Simulation summary

According to LAK on r2SCAN+rVV10 geometries, 2H-phase MoTe2 (P63/mmc) with 12.5% substitution of Ta for Mo (dopant density 1.6×10²¹ cm⁻³) (bulk layered crystal, periodic array of neutral dopants, at the undoped r2SCAN+rVV10 lattice, no spin-orbit coupling) (remark: not checked against measurements; the band is ill-defined at some k-points) has a v_doped/v_undoped (band velocity at the Fermi surface, supercell folding corrected) of 0.95, a retained spectral weight (unfolded band, Fermi surface) of 73 %, a site-projected band weight on Ta (Fermi surface) of 10 % and a pre-doping band weight on the replaced atom at EF of 10 %.

At the LAK on r2SCAN geometries level, c-Si (Fd-3m) at a substitutional Sn doping level of 9.2×10²⁰ cm⁻³ (atomic fraction 1.85%) (periodic array of neutral dopants, at the undoped r2SCAN lattice, no spin-orbit coupling) (remark: not checked against measurements) shows a relative conduction band velocity at EF assuming one electron per dopant (doped over undoped, with the dopant-array band-folding correction) of 1, an unfolded conduction band (CB) weight at the Fermi level for an electron density equal to the dopant density of 98 %, a fraction of conduction-band weight on tin at the level one electron per dopant would fill to of 2.1 % and a pre-doping CB weight on the replaced atom at EF for 1 e⁻ per dopant of 1.9 %.

At the TASK on r2SCAN geometries level, rhombohedral InGaZnO4 (R3m) with Ge substituting for 25% of the Zn (3.1×10²¹ dopants per cm³) (crystal with Ga and Zn in separate layers, periodic array of neutral dopants, at the undoped r2SCAN lattice, no spin-orbit coupling) (remark: not checked against measurements) shows a v_doped/v_undoped (band velocity at the Fermi surface, supercell folding corrected) of 1.11, a retained spectral weight (unfolded band, Fermi surface) of 74 %, a site-projected band weight on Ge (Fermi surface) of 10 % and a pre-doping band weight on the replaced atom at EF of 1.9 %.

At the TASK on r2SCAN geometries level, 3C-SiC (F-43m) with Al on 6.25% of the Si sites (3.0×10²¹ cm⁻³) (periodic array of neutral dopants, at the undoped r2SCAN lattice, no spin-orbit coupling) (remark: not checked against measurements) shows a v_doped/v_undoped (band velocity at the Fermi surface, supercell folding corrected) of 0.94, a retained spectral weight (unfolded band, Fermi surface) of 80 %, a site-projected band weight on Al (Fermi surface) of 3.9 % and a pre-doping band weight on the replaced atom at EF of 1.7 %.